crystal; space group; system; functional; remark; result
dissociative electron capture by gaseous SiHFI2 to give SiHI2⁻ and atomic fluorine; -; -; B2GP-PLYP-D3(BJ)//ωB97X-D3(BJ); not checked against measurements; thermodynamic threshold energy at 0 K 3.54 eV
O vacancy near the interface of amorphous SiO2 on one-layer MoS2; -; 2.5 Å into the amorphous SiO2 from interface 1, total charge 0, reaction: among the atoms of Si-Si + a free H atom, a step that breaks S-H and Si-Si and forms Si-O and Si-H; r²SCAN+rVV10; "one path at one site in one model; a more direct path may be much lower; the start was held apart, and is no minimum; may include a change elsewhere in the stack; more than one step, with one saddle converged; the path dips below its end; only H's modes are counted; not checked against measurements"; "forward-barrier shift from zero-point motion with hydrogen -0.118 eV; zero-point vibrational energy (ZPVE) correction to the forward barrier height, deuterium case -0.084 eV; ZPE(transition state) − ZPE(final state) for hydrogen -0.157 eV; ZPVE correction to the reverse reaction barrier with D -0.111 eV; zero-point energy of the products minus that of the reactants, with hydrogen 0.039 eV; ZPE correction to ΔE_rxn with D in place of H 0.028 eV"
low-density amorphous structure of InGaZnO4 at 5.24 grams per cubic centimetre; -; Ga atom (bonded to 5 O at 1.85 to 2.13 Å), defect-free, quenched sample 4; DFT (r2SCAN); "such values missed their lab check; a learned potential made the glass"; "⁷¹Ga quadrupole coupling C_Q (eQV_zz/h) 19.9 MHz; electric field gradient asymmetry parameter 0.52"
Al7 In1 N8; Cm; point defect Sn_{In}, an ordered alloy; DFT (r2SCAN); -; "unpaired-electron count n_unp at a net charge of +1 0.0; unpaired-electron count n_unp at a net charge of 0 1"
a shorted capacitor of wurtzite GaN (0001) between Cu(111) electrodes; -; 8 cation planes thick, fcc Cu strained to fit the film, abrupt single-domain model; r²SCAN+rVV10; "the same calculation in HSE06 missed its lab check; in GaN, electron barriers came out too high and hole barriers too low"; "conduction-band offset from the electrode Fermi level (P away from the interface) 1.07 eV; electron barrier height for polarization directed toward the interface 1.17 eV; p-type SBH (polarization away from the interface) 1.25 eV; Φp (P pointing toward the interface) 1.15 eV"
wurtzite ZnO; P63mc; interstitial Co, in the lowest form on its migration path; hybrid DFT (HSE06); "a rival form or path lies close; a doubtful electronic state; not checked against measurements"; "relaxation volume at charge +2, Fermi level at the top of the valence band 13.2 Å^3; V_rel (q = +2, EF = CBM) 18.4 Å^3"
bare W(110); -; "trichloro(cyclopentadienyl)hafnium adsorbed on a full inhibitor layer of (dimethylamino)trimethylsilane (bound by SiMe3(NMe2) → SiC5H14N* + ½ H2; 2.0 per nm²), less one molecule per cell,, 1.48 nm² cell, gas at 10 Pa"; transition-state theory on r²SCAN+rVV10; "not checked against measurements; with estimated vibrations"; log10 θeq of the intact molecule at 250 °C, neglecting reactions 0.0
gaseous LuS; -; name: lutetium monosulfide; ωB97M-V//ωB97X-D3(BJ); -; "Lu 6s component of the MO emptied upon vertical ionization 75 %; S 3p component of the MO emptied upon vertical ionization 9 %; Lu 5d component of the MO emptied upon vertical ionization 5 %; share of the vertical-ionization hole orbital not accounted for by the isolated atoms' occupied shells 10 %; r_rms of the orbital vacated on vertical ionisation 2.1 Å"
the gas-phase dissociative ionization e⁻ + C6F14 → CF3CFCF2CF2CF2CF3⁺ (rearranged) + F + 2 e⁻; -; parent molecule: perfluorohexane; r²SCAN-D4//ωB97X-D3(BJ); -; thermodynamic threshold energy at 0 K 14.14 eV
unsupported 8-cation-layer (011) slab cleaved from ferroelectric o-Hf0.5Zr0.5O2 (Pca21); -; polar axis c, Hf and Zr in alternate planes, 1×2 cell, with 3 × (OH⁻ added on the positive face and H⁺ added on the negative face) per 75 Å² cell; r²SCAN+rVV10; "not checked against measurements; includes the effect of the field from its faces' net charge; it may have no barrier to the lower form; only metastable"; "half the slab's total excess 2D stress along the 5.25 Å lattice vector (tensile positive) -1.07 N/m; excess in-plane normal force per unit width per face perpendicular to the 5.25 Å cell edge (positive in tension) 2.16 N/m; per-face excess shear stress magnitude along the 5.25 Å cell vector 0.36 N/m"
model native oxide of Mo: a-MoO3, 4.1 OH nm⁻²; -; butanethiol adsorbed, 1.46 nm² cell; optB88-vdW//r²SCAN+rVV10; "not checked against measurements; one patch of a glass that a learned potential made"; adsorption energy for molecular (undissociated) adsorption, negative if favorable -1.03 eV
first intermediate in the aqueous cleavage of the Si-N bond of Si(NH2)3-NHSiH3 (a cluster model of silicon nitride) by H3PO4 with H3O⁺; -; "3 further explicit waters, etchant at 1 mol/L, its parts already together, associative path; at this point: adduct"; ωB97M-V/SMD//B3LYP-D4; -; "Wiberg bond index (WBI) for the Si-N bond to the departing group 0.81; IAO charge on the central Si atom 1.74 e; q_IAO(leaving N) -1.18 e; WBI of the newly formed Si–O bond 0.60"
N–Si bond cleavage in adsorbed SiN on Rh(111), leaving N* and Si*; -; -; harmonic transition-state theory on r²SCAN+rVV10//rev-vdW-DF2; "the same calculation in rev-vdW-DF2 missed its lab check on barriers; the slab's lower magnetic state isn't used"; "log₁₀ of the forward rate constant kf (s⁻¹) at 200 °C 9.0; log₁₀ of the forward rate constant kf (s⁻¹) at 300 °C 9.6; log₁₀ of the forward rate constant kf (s⁻¹) at 400 °C 10.1; log10 of the reverse reaction rate per site in s⁻¹ at unit coverages and 300 °C 4.3"
breaking of the Si-N bond in a cluster model of SiCN, Si(NH2)3-NHSi(CH3)3, on reaction with H3PO4 in the aqueous phase; -; 3 further explicit waters, etchant at 1 mol/L, associative path; ωB97M-V/SMD//B3LYP-D4; "this method missed its lab check; the change with temperature is unreliable; probably overstates the barrier, as another protonated group would leave first; ωB97M-V's Si-N barriers are far below those from measured etch rates"; "Gibbs free energy of activation ΔG‡ at 80 °C for the greatest climb from the reactants or any previously reached minimum 43.3 kJ mol⁻¹; log10 of the reaction rate per bond in 1/s from the Eyring equation at 80 °C with 1 M etchant 6.5; Gibbs free energy of activation ΔG‡ at 160 °C for the greatest climb from the reactants or any previously reached minimum 41.7 kJ mol⁻¹; log10 of the reaction rate per bond in 1/s from the Eyring equation at 160 °C with 1 M etchant 7.9"
Si at the Σ9 (221)[1-10] symmetric tilt grain boundary in fcc Ir; -; most stable interstitial site, one solute atom per 0.89 nm²; DFT (r2SCAN); this method missed its lab check; segregation energy relative to a substitutional site in bulk Ir (negative = favorable segregation) -0.71 eV
In1 P1; -; point defect C_{In}, charge +1, no free-carrier scattering, 1e20 defects/cm³; r²SCAN + T-matrix and Boltzmann transport; this method missed its lab check on dopants that give free carriers; "mean rate of pure mass-difference scattering of phonons by defects at 0.5 THz 0.039 ns⁻¹; mean rate of pure mass-difference scattering of phonons by defects at 1 THz 0.68 ns⁻¹; mean rate of pure mass-difference scattering of phonons by defects at 1.5 THz 4.1 ns⁻¹; mean rate of pure mass-difference scattering of phonons by defects at 2 THz 17 ns⁻¹; mean rate of pure mass-difference scattering of phonons by defects at 3 THz 95 ns⁻¹"
surface decomposition of CH3C(C)N* to CH2C(C)N* + H* on the Al termination of Al3Ta(110); -; -; harmonic transition-state theory on r²SCAN+rVV10//rev-vdW-DF2; the same calculation in rev-vdW-DF2 missed its lab check on barriers; "log₁₀ of the forward rate constant kf (s⁻¹) at 200 °C -2.5; log₁₀ of the forward rate constant kf (s⁻¹) at 300 °C 0.1; log₁₀ of the forward rate constant kf (s⁻¹) at 400 °C 1.9; log10 of the reverse reaction rate per site in s⁻¹ at unit coverages and 300 °C 8.3"
F on O's site in amorphous In-Ga-Zn oxide (In:Ga:Zn = 1:1:4); -; at an O site originally bonded to Zn at 1.97 Å, Zn at 1.97 Å, In at 2.08 Å, In at 2.48 Å, Fermi level at the conduction band minimum, against ½F2 and ½O2; DFT (r2SCAN); "a learned potential made the glass; not checked against measurements; one site in one model"; formation energy in charge state +1 -1.46 eV
gas-phase dissociation FeCp(NH2)⁺ → FeCp⁺ + NH2; -; -; ωB97M-V//ωB97X-D3(BJ); "not checked against measurements; a structure keeps a stray imaginary mode"; ΔE_diss(0 K) 2.76 eV
isolated neutral Se–Cd atom pair; -; lowest electronic state found, classical scattering by the repulsive part of the potential, by centre-of-mass energy; scalar-relativistic PBE0; not checked against measurements; "MTCS at 100 eV 4.57 Å²; MTCS at 300 eV 2.96 Å²; MTCS at 1000 eV 1.67 Å²; MTCS at 3000 eV 0.869 Å²"
non-crystalline Al2O3 with 7.2 surface OH groups per square nanometer; -; reaction O-H* + AlMe2(OiPr) → O-AlMe2* + iPrOH (AlMe2(OiPr) = isopropoxodimethylaluminium), 1.11 nm² cell, gas at 10 Pa; transition-state theory on optB88-vdW//r²SCAN+rVV10; "r2SCAN+rVV10 missed its lab check on sticking probabilities; an unconfirmed saddle; includes a surface proton's move; one patch of a glass that a learned potential made; the slab has a lower form; with estimated vibrations"; "log₁₀ of the net reaction rate per surface site (s⁻¹) at 150 °C, side reactions ignored 4.4; log₁₀ of the net reaction rate per surface site (s⁻¹) at 250 °C, side reactions ignored 4.3; log₁₀ of the net reaction rate per surface site (s⁻¹) at 350 °C, side reactions ignored 4.3; log₁₀ of the net reaction rate per surface site (s⁻¹) at 450 °C, side reactions ignored 4.3"
Cl at an interstitial site in amorphous In-Zn oxide (In:Zn = 1:2 at. ratio); -; at a site where it rests at charge -1 as a chloride ion, with Cl bonded to Zn at 2.25 Å, Zn at 2.53 Å, In at 2.59 Å, Fermi level at the conduction band minimum, against ½Cl2; HISS; "a learned potential made the glass; not checked against measurements; one site in one model"; formation energy in charge state -1 -0.79 eV
a-InGaZnO (In:Ga:Zn = 1:3:2); -; O atom (bonded to 1 In and 2 Ga at 1.87 to 2.20 Å), defect-free, quenched sample 1; DFT (r2SCAN); "such values missed their lab check; a learned potential made the glass"; "¹⁷O quadrupolar coupling constant C_Q 4.89 MHz; electric field gradient asymmetry parameter 0.50"
bare Cu2O(111); -; ordered monolayer of the phosphonic acid C18H39O3P (R-PO(OH)2 → RPO3H* + H*, R = octadecyl, H* on a surface anion); rev-vdW-DF2; "not checked against measurements; a non-stoichiometric surface may be more stable; a small difference, which magnifies errors; at one density or more, not every molecule is bonded to the surface; at one density or more, protons moved, so the layer isn't quite the equation's product; at one density or more, includes a rearrangement of the surface"; grafting energy per additional molecule between grafting densities of 3.23 and 4.84 nm⁻² (negative = favourable) -3.1 eV
gaseous InH(NH2)2⁻; -; doublet, anion of: diamidohydridoindium; ωB97X-D3(BJ); -; "ZPE correction 1.462 eV; lowest harmonic wavenumber ν̃_min 111 cm⁻¹; highest harmonic frequency ω_max 3581 cm⁻¹"
gas-phase reaction Cu(acac)2 + H2 → CuH(acac) + Hacac; -; acac: acetylacetonato; r²SCAN-D4//PBE0-D3(BJ); "not checked against measurements; the saddle lies below the separated products; oxidative addition wasn't searched"; ΔH^‡ at 298 K for one step, referenced to isolated reactants 116.7 kJ mol⁻¹
O on N's site in a stack of monoclinic ZrO2(010) between TiN(001) electrodes with 5.5 more O per nm²; -; in the electrode's outer plane at interface 1, at a site bonded to 5 Ti, 9.2×10¹³ per cm²; hybrid DFT (HSE06); "one site in one model; only its sign was checked against measurements"; ΔΦe, positive for increasing effective work function 0.02 eV
WSi2; -; (2 2 -1) surface, C11b structure, unreconstructed, vicinal to (110), second lowest-energy edge termination in PBEsol at midway chemical potentials, whose least coordinated atom is Si with 5 neighbours, stoichiometric; DFT-PBEsol; not checked against measurements; workfunction 4.49 eV
second transition structure along the aqueous pathway for H3O⁺-assisted Zr–O scission by HF in ZrO2 modeled as a Zr(OH)3-OZr(OH)3 cluster; -; "3 further explicit waters, etchant at 1 mol/L, its parts already together, a path on which the metal first binds the new group; at this point: Zr-O breaks"; B3LYP-D4/C-PCM; -; "r(Zr–O_leaving) 3.185 Å; magnitude of the unstable-mode frequency 117 cm⁻¹"
a-InGaZnO (In:Ga:Zn = 3:2:1); -; "O atom (bonded to 4 In; 3.47 Å from the defect) at interstitial H (charge -1; as H on metal; nearest metals In at 1.9 Å, In at 1.9 Å, Zn at 2.7 Å, In at 3.2 Å and In at 3.3 Å)"; HSE06 on r²SCAN geometries; "such values missed their lab check; a learned potential made the glass; usually not the lowest form at this charge"; ¹⁷O quadrupolar coupling constant C_Q -2.26 MHz
Sn_Co defect 3.8 Å beneath the Si-terminated (111) surface of CoSi2; -; -; rev-vdW-DF2; metastable, as a structure with a displaced host atom lies lower; "height h of Sn above the top atoms of the bare surface -3.50 Å; Sn off-centering distance 0.28 Å; d_min(Sn–Si) 2.62 Å; net Bader charge of Sn -0.19 e; maximum relaxation distance of any host atom 0.74 Å"
clean Si(100)-p(2×2) with buckled dimers; -; one impact of a neutral 50 eV Ar atom, incident along the normal, aimed at a point 0.1 Å from the highest Si atom, on a line that passes 0.10 Å from Si at the top and 1.82 Å from Si 1.4 Å below the top, slab at 0 K, depths below the host's highest atom, negative above it; r²SCAN molecular dynamics; one trajectory, not a mean; instantaneous slab kinetic energy (t = 379.3 fs) 5.08 eV